Simulation summary

formula	case	functional	remark	result
restructured a-Si3N4 with NH2 and NH	one impact of a neutral 50 eV Ar atom, normal incidence, impact parameter 1.32 Å to N (3.1 Å below the top) and 1.86 Å to another N (2.8 Å below the top), slab at 0 K	r2SCAN molecular dynamics	the slab is thin for this impact; one trajectory, not a mean; a learned potential made the glass	kinetic energy of the atoms that stay (at the run's end, after 294 fs) 8.41 eV; gain in potential energy (at the run's end, after 294 fs) 19.72 eV; energy carried off by the damping that stands for the surrounding solid (at the run's end, after 294 fs) 20.33 eV
surface obtained by adding 13.5 F atoms per nm² to pristine Si(100) with tilted dimers in p(2×2) order	one impact of a neutral 50 eV Ar atom, impact along the surface normal, aimed at 0.1 Å from the centre of the broadest gap between the top-lying atoms, b = 1.44 Å relative to F 0.5 Å below the top and b = 0.89 Å relative to Si 3.5 Å below the top, slab at 0 K	r2SCAN molecular dynamics	the slab is thin for this impact; one trajectory, not a mean	kinetic energy of the atoms that stay (at the run's end, after 548 fs) 2.89 eV; gain in potential energy (at the run's end, after 548 fs) 14.64 eV; energy carried off by the damping that stands for the surrounding solid (at the run's end, after 548 fs) 31.53 eV
bare (-111)-oriented monoclinic HfO2 surface	one impact of a neutral 50 eV Kr atom, normal incidence (θ = 0°), target point 0.1 Å from the highest Hf atom, passing 1.69 Å from O at top level and 0.10 Å from Hf 0.9 Å beneath the top, slab held at 0 K	r2SCAN molecular dynamics	one trajectory, not a mean	kinetic energy of the atoms that stay (at the run's end, after 467 fs) 11.64 eV; gain in potential energy (at the run's end, after 467 fs) 14.88 eV; energy carried off by the damping that stands for the surrounding solid (at the run's end, after 467 fs) 14.98 eV
amorphous SiO2 slab bearing 1.4 free OH groups per square nanometer	one impact of a neutral 25 eV Ne atom, incident along the normal, aimed at a point 0.1 Å from the highest Si atom, on a line that passes 1.28 Å from O at the top and 1.96 Å from H 0.1 Å above the top, slab at 0 K	r2SCAN molecular dynamics	the total energy wasn't well conserved; one trajectory, not a mean; a learned potential made the glass	kinetic energy of the atoms that stay (at the run's end, after 276 fs) 8.17 eV; gain in potential energy (at the run's end, after 276 fs) 5.58 eV; energy carried off by the damping that stands for the surrounding solid (at the run's end, after 276 fs) 4.21 eV